TlGeBiI6 in P312 by HSE06 -> calculated direct band gap 2.470 eV, hole effective mass (harmonic mean over directions) 0.522 mₑ